First-principles data

HSE06 on r2SCAN geometries gives a hydroxyl's O at interstitial H (charge -1; with two electrons trapped on metals) in amorphous In-Ga-Zn oxide (In:Ga:Zn = 1:1:4) (remark: such values missed their lab check; a learned potential made the glass; most sites may ionize in a larger cell; some sites aren't minima in HSE06; some sites include a lasting rearrangement of the glass; most sites are probably less stable than at charge +1) a mean absolute nuclear quadrupole coupling constant C_Q of oxygen-17 across 26 sites of 5.39 MHz, a smallest magnitude of C_Q = e²qQ/h for ¹⁷O among 26 sites of 2.72 MHz, a ¹⁷O NMR quadrupolar coupling magnitude abs(C_Q), highest of 26 sites of 7.75 MHz, a spread (1 s.d.) in the absolute value of the nuclear quadrupole coupling constant C_Q of ¹⁷O among 26 sites of 1.22 MHz, an unsigned ¹⁷O QCC (C_Q), avg. of the 5 O(1 Ga, 2 Zn) sites of 5.36 MHz and an unsigned ¹⁷O QCC (C_Q), avg. of the 3 O(1 In, 1 Zn) sites of 6.19 MHz.

LAK on r2SCAN geometries predicts that the O atom (of those within 4 Å) whose 1s level changes most at an O vacancy holding one H (charge +1) in amorphous indium gallium zinc oxide with an atomic ratio of In:Ga:Zn = 3:1:2 (remark: such values missed their lab check; a learned potential made the glass; some sites aren't minima in HSE06; some sites include a lasting rearrangement of the glass) has a mean absolute nuclear quadrupole coupling constant C_Q of oxygen-17 across 21 sites of 3.66 MHz, a smallest magnitude of C_Q = e²qQ/h for ¹⁷O among 21 sites of 1.16 MHz, a ¹⁷O NMR quadrupolar coupling magnitude abs(C_Q), highest of 21 sites of 5.20 MHz and a spread (1 s.d.) in the absolute value of the nuclear quadrupole coupling constant C_Q of ¹⁷O among 21 sites of 1.00 MHz.